Calculated properties

According to transition-state theory on HSE06-D3(BJ)//r²SCAN+rVV10, the reaction O-H* + HfCl4 → O-HfCl3* + HCl at a full inhibitor layer of octylphosphonic acid (bound by OctPO3H2 + OH* → PC8H17O3* + H* + H2O; 5.0 per nm²) on non-crystalline HfO2 with 6.7 surface OH groups per square nanometer (1.19 nm² slab cell, gas phase at 10 Pa) (remark: not checked against measurements; a surface atom is drawn up, over an unknown barrier; from a constrained structure, not a true saddle; one patch of a glass that a learned potential made; the reference layer relaxed to a lower form; with estimated vibrations) has a log k (base 10, k in s⁻¹) for the surface reaction from the adsorbed state at 250 °C of -40.3. According to transition-state theory on optB88-vdW//r²SCAN+rVV10, MoO2Cl2 adsorbed on a full inhibitor layer of benzoic acid (bound by PhCOOH → C7H5O2* + ½ H2; 2.0 per nm²), less one molecule per cell, on clean Mo(110) surface (1.54 nm² slab cell, gas phase at 10 Pa) (remark: not checked against measurements; with estimated vibrations) has a log10 of the equilibrium site occupancy (fraction of sites) by the intact molecule at 400 °C, neglecting reactions of 0.0. According to r²SCAN+rVV10, tricarbonyl(trimethylenemethane)ruthenium adsorbed on a full inhibitor layer of 1,3-diisopropylimidazol-2-ylidene (bound by IiPr → IiPr*; 1.3 per nm²) on bare Cu(111) (1.48 nm² cell) (remark: not checked against measurements) has an adsorption energy for molecular (undissociated) adsorption, negative if favourable of -0.48 eV. According to optB88-vdW//r²SCAN+rVV10, the reaction Ru(dmbd)(CO)3 → RuC9H10O3* (in which the surface's Si-N bond parts; Ru(dmbd)(CO)3 = tricarbonyl(2,3-dimethylbutadiene)ruthenium) on amorphous Si3N4 functionalized with fluorine at 4.3 atoms/nm² and NH at 4.3 groups/nm² (lateral cell area: 1.16 nm²) (remark: r2SCAN+rVV10 missed its lab check on barriers; its edge-sharing tetrahedra may be unusually reactive; one patch of a glass that a learned potential made; the slab has a lower form) has an Ea from the adsorbed state of 2.06 eV and a saddle-point energy relative to the isolated reactants of 1.09 eV. At the r²SCAN+rVV10 level, the reaction C4H7O2* + H2 → nPrCOOH + H* at a full inhibitor layer of butanoic acid (bound by nPrCOOH + OH* → C4H7O2* + H2O; 3.4 per nm²) on non-crystalline SiO2 with 4.1 surface OH groups per square nanometer (lateral cell area: 1.45 nm²) (remark: this method missed its lab check on layers' densities and losses; a lower path may exist; one patch of a glass that a learned potential made; the saddle covers only part of the step; the slab has a lower form) shows an Ea from the adsorbed state of 1.48 eV and a saddle-point energy relative to the isolated reactants of 1.39 eV. According to transition-state theory on r²SCAN+rVV10, the reaction TaCl5 → TaCl4* + Cl* at a full inhibitor layer of (dimethylamino)trimethylsilane (bound by SiMe3(NMe2) → SiC5H14N* + ½ H2; 1.9 per nm²), less one molecule per cell, on clean Ru(0001) surface (1.57 nm² slab cell, gas phase at 10 Pa) (remark: not checked against measurements; an unconfirmed saddle; the product can fall back, so it assumes a further step that takes 1 s; with estimated vibrations) has a log10(r_net / s⁻¹) per site at 250 °C, competing reactions neglected of 1.0, a log10(r_net / s⁻¹) per site at 400 °C, competing reactions neglected of 0.9 and a log10(r_net / s⁻¹) per site at 550 °C, competing reactions neglected of 0.8. At the optB88-vdW//r²SCAN+rVV10 level, the reaction ZnEt2 → ZnEt* + Et* (ZnEt2 = diethylzinc) at a full inhibitor layer of aniline (bound by aniline → C6H6N* + ½ H2; 4.5 per nm²), less one molecule per cell, on TiN(100) (clean surface) (lateral cell area: 1.78 nm²) (remark: not checked against measurements; its electronic state is in doubt) shows an Ea from the adsorbed state of 0.70 eV. According to transition-state theory on r²SCAN+rVV10, MoCl5 adsorbed on a full inhibitor layer of acetone (bound by acetone → C3H5O* + ½ H2; 4.7 per nm²) on clean W(110) surface (1.48 nm² slab cell, gas phase at 10 Pa) (remark: not checked against measurements; each molecule is taken to wait as the bound ion; the adsorbed precursor is ionized, so this holds only at about one per cell; with estimated vibrations) has a log10 of the equilibrium site occupancy (fraction of sites) by the intact molecule at 400 °C, neglecting reactions of -0.1. According to transition-state theory on r²SCAN+rVV10, the reaction Ru(PhEt)(Et-chd) → Ru(PhEt)* + Et-chd (Ru(PhEt)(Et-chd) = (1-ethyl-1,4-cyclohexadiene)(ethylbenzene)ruthenium) on amorphous WO3 with 4.1 × 10¹⁴ OH/cm² (model of W native oxide) (1.46 nm² slab cell, gas phase at 10 Pa) (remark: this method missed its lab check on sticking probabilities; a lower path may exist; an electron probably moves on adsorption; an upper limit; crowded by its periodic images; from a constrained structure, not a true saddle; one patch of a glass that a learned potential made; the adsorbed molecule is an ion; with estimated vibrations) has a kB T² d ln k/dT for the reaction from the adsorbed state at 250 °C of 1.04 eV, a log10 of the attempt frequency for reaction from the adsorbed state in s⁻¹ at 250 °C of 12.4 and a log k (base 10, k in s⁻¹) for the surface reaction from the adsorbed state at 250 °C of 2.4. At the r²SCAN+rVV10 level, Mo(CO)6 adsorbed on a full inhibitor layer of octylphosphonic acid (bound by OctPO3H2 → OctPO3H2*; 4.5 per nm²) on non-crystalline Al2O3 with 7.2 surface OH groups per square nanometer (lateral cell area: 1.11 nm²) (remark: not checked against measurements; one patch of a glass that a learned potential made; the reference layer relaxed to a lower form; the slab has a lower form) shows an adsorption energy for molecular (undissociated) adsorption, negative if favourable of -0.52 eV. According to transition-state theory on rev-vdW-DF2//r²SCAN+rVV10, the reaction Ru(tmm)(CO)3 → Ru(tmm)(CO)2* + CO (Ru(tmm)(CO)3 = tricarbonyl(trimethylenemethane)ruthenium) at a full inhibitor layer of 3-hexyne (bound by hexyne + H* → C6H11*; 2.8 per nm²), less one molecule per cell, on native oxide of Co metal (wurtzite CoO(0001) model, 5.7 bridging OH groups per nm²) (1.40 nm² slab cell, gas phase at 10 Pa) (remark: not checked against measurements; an unconfirmed saddle; this method nearly closes the oxide's gap; with estimated vibrations) has a log10(r_net / s⁻¹) per site at 150 °C, competing reactions neglected of -13.6, a log10(r_net / s⁻¹) per site at 250 °C, competing reactions neglected of -11.2 and a log10(r_net / s⁻¹) per site at 350 °C, competing reactions neglected of -9.4.